{"compound": "cubic Mg4O8SiSn", "space_group": "F-43m", "method": "DFT (PBE)", "formation energy [eV/atom]": -2.49}
{"compound": "AlN", "space_group": "Fm-3m", "expt.": "a = 4.043 Å (rock salt (B1)); AlN (wurtzite, P63mc): density = 3.27 g/cm³ (ceramic)", "method": "DFT (PBE)", "density [g/cm^3]": 4.015, "mean nearest-neighbour distance [Å]": 2.039, "lattice parameter a [Å]": 4.078, "⟨d⟩ from the N site to its 6 NNs [Å]": 2.039}